aluminium nitride, Ru_Al, charge -1, spin 1, about C3v symmetry, nucleus: Al with 4 N at 1.88 to 1.90 Å, 5.41 Å from the atom with the most spin, mean of 3 alike by HSE06 hybrid DFT (remark: the ground state is unsure) -> ²⁷Al quadrupolar coupling constant 2.10 MHz, η_EFG 0.31, site spin magnetisation (Voronoi-cell integration) 0.001 electrons